We ran r2SCAN meta-GGA on amorphous W-Ni alloy (39 at.% Ni, balance W) (remark: a learned potential made the glass; some cells are partly ordered; this method failed its lab check) and found that its total thermal conductivity λ at T = 100 K is 2.24 W m⁻¹ K⁻¹, its total thermal conductivity λ at T = 150 K is 3.19 W m⁻¹ K⁻¹, its total thermal conductivity λ at T = 200 K is 4.10 W m⁻¹ K⁻¹, its total thermal conductivity λ at T = 250 K is 5.01 W m⁻¹ K⁻¹, its total thermal conductivity λ at T = 400 K is 7.73 W m⁻¹ K⁻¹ and its total thermal conductivity λ at T = 500 K is 9.56 W m⁻¹ K⁻¹.
We ran r2SCAN meta-GGA on amorphous Mo-Si alloy (23 at.% Si, balance Mo) (remark: a learned potential made the glass; this method failed its lab check) and found that its total thermal conductivity λ at T = 100 K is 2.26 W m⁻¹ K⁻¹, its total thermal conductivity λ at T = 150 K is 3.24 W m⁻¹ K⁻¹, its total thermal conductivity λ at T = 200 K is 4.18 W m⁻¹ K⁻¹, its total thermal conductivity λ at T = 250 K is 5.11 W m⁻¹ K⁻¹, its total thermal conductivity λ at T = 400 K is 7.90 W m⁻¹ K⁻¹ and its total thermal conductivity λ at T = 500 K is 9.78 W m⁻¹ K⁻¹.